{"compound": "Si2Cl6/PtSi(011) (b < a < c setting, Si-terminated) with 17.7 Pt/nm² preadsorbed", "system": "1.58 nm² cell", "method": "rev-vdW-DF2", "shortest bond from adsorbate Cl to surface Pt [Å]": 2.69, "longest Cl-Si bond length within the adsorbate [Å]": 2.08, "Si-Si bond length within the adsorbate [Å]": 2.36}